compound & symmetry & system & functional & result \\
\hline
Ta2AlC MAX phase & - & (10-10) in-plane biaxial strain of +2.4% & HSE & lowest optical phonon frequency at Γ (imaginary shown as negative) 60.19 cm-1 \\
Pb2CdS2Se & P-3m1 & at 2 GPa & LDA & volume 23 Å^3/atom \\
K2ScInO4 & P2/m & - & GGA-PBEsol & static dielectric constant 15 \\
Fr2NaBiH2F4 & I4/mmm, #139 & - & r²SCAN & lowest optical phonon frequency at Γ (imaginary shown as negative) 51.69 cm-1; orientationally averaged electronic relative permittivity ε_r,∞ 3.038; directionally averaged long-wavelength refractive index 1.743; birefringence (n_e − n_o) 0.181 \\